Simulation summary

HSE06 gives CoInGaO4 (cobalt indium gallium oxide) (space group P2/m) a volume of 11.7 Å3/atom.
r2SCAN gives Gd3InS6 (gadolinium indium sulfide) (space group Pnnm) a volume of 21.9 Å3/atom.
r2SCAN predicts that YIn2(PO4)3 (space group Imma) has a volume of 11.3 Å3/atom.
r2SCAN predicts that YAlSb (yttrium aluminum antimonide) (space group P4/nmm) has a volume of 25.1 Å3/atom.